Simulation summary

gaseous ZnC11H23NO in the saturated vapor over solid Zn2(C9H18NO)2(Et)2 (C9H18NO has SMILES CC1(C)CCCC(C)(C)N1[O-]), molecular crystal, space group P-1, 1 formula unit per primitive cell, an ordered model of a disordered crystal | r²SCAN-D4//rev-vdW-DF2 (remark: the same calculation in rev-vdW-DF2 missed its lab check on differences between like compounds; melting and decomposition are ignored; this method overstates metal-organics' vapor pressures, on average over tenfold) | mole fraction at T(P_vap = 1 Torr): 0.0057
gaseous ZnC7H14O in the saturated vapor over solid Zn4(C5H9O)4(Et)4 (C5H9O has SMILES [O-]CC1CCC1), 2 formula units per primitive cell of the I41/a molecular crystal | PBE0-D4//rev-vdW-DF2 (remark: the same calculation in rev-vdW-DF2 missed its lab check on differences between like compounds; melting and decomposition are ignored; this method overstates metal-organics' vapor pressures, on average over tenfold) | mole fraction at T(P_vap = 1 Torr): 4e-05
gaseous CuC10H19N2 in the saturated vapor over solid Cu2(C10H19N2)2 (C10H19N2 has SMILES CC(C)(C)N=C1CCC(C)(C)[N-]1), 2 formula units per primitive cell of the P21/c molecular crystal | r²SCAN+rVV10//rev-vdW-DF2 (remark: the same calculation in rev-vdW-DF2 missed its lab check on differences between like compounds; melting and decomposition are ignored) | mole fraction at T(P_vap = 1 Torr): 4.6e-17
gaseous Nb2(OiPr)8(OMe)2 in the saturated vapor over solid Nb2(OiPr)8(OMe)2, molecular solid, space group P-1, 1 formula unit in the primitive cell, assumed isostructural with the tantalum analog | r²SCAN-D4//rev-vdW-DF2 (remark: the same calculation in rev-vdW-DF2 missed its lab check on differences between like compounds; melting and decomposition are ignored; this method overstates metal-organics' vapor pressures, on average over tenfold; a very soft mode may overstate the entropy and pressure) | mole fraction at T(P_vap = 1 Torr): 0.15